First-principles data

LiLa3GeS7 [P6_3] / r2SCAN shifted to the HSE06 gap / refractive index at long wavelengths 2.50 / electronic permittivity 6.24 / refractive index at 589 nm 2.65 / birefringence at long wavelengths 0.004 / birefringence at 589 nm 0.004 / Abbe number 13
CaCdFeF6 [P4_2nm] / r2SCAN+U shifted to the HSE06 gap / refractive index at long wavelengths 1.50 / electronic permittivity 2.26 / refractive index at 589 nm 1.52 / birefringence at long wavelengths 0.022 / birefringence at 589 nm 0.025 / Abbe number 58
Cs2AgMgF6 [P4/mmm] / r2SCAN shifted to the HSE06 gap / refractive index at long wavelengths 2.19 / electronic permittivity 4.79 / refractive index at 589 nm 2.77 / birefringence at long wavelengths 0.853 / birefringence at 589 nm 1.648 / onset of direct absorption at 1 per μm 1.90 eV
AgHgInF6 [P4_2nm] / r2SCAN shifted to the HSE06 gap / refractive index at long wavelengths 1.61 / electronic permittivity 2.59 / refractive index at 589 nm 1.65 / birefringence at long wavelengths 0.016 / birefringence at 589 nm 0.010 / onset of direct absorption at 1 per μm 2.63 eV
double perovskite Ba2YbNbO6 / r2SCAN shifted to the HSE06 gap / refractive index at long wavelengths 1.93 / electronic permittivity 3.73 / refractive index at 589 nm 1.96 / Abbe number 53 / onset of direct absorption at 1 per μm 4.52 eV / calculated onset above band gap 0.00 eV
Na[B(OH)3][B3O3F2(OH)2] [P-1] / r2SCAN shifted to the HSE06 gap / refractive index at long wavelengths 1.44 / electronic permittivity 2.09 / refractive index at 589 nm 1.45 / birefringence at long wavelengths 0.105 / birefringence at 589 nm 0.107 / Abbe number 93
W3MoTe2Se6 [P3m1] / r2SCAN+rVV10 shifted to the HSE06 gap / refractive index at long wavelengths 3.65 / electronic permittivity 13.3 / refractive index at 589 nm 4.24 / birefringence at long wavelengths 0.745 / birefringence at 589 nm 1.049 / onset of direct absorption at 1 per μm 1.47 eV
Rb2CuBr4 [P4/mmm] / r2SCAN+rVV10 shifted to the HSE06 gap / refractive index at long wavelengths 1.78 / electronic permittivity 3.18 / refractive index at 589 nm 2.10 / birefringence at long wavelengths 0.269 / birefringence at 589 nm 0.682 / onset of direct absorption at 1 per μm 2.27 eV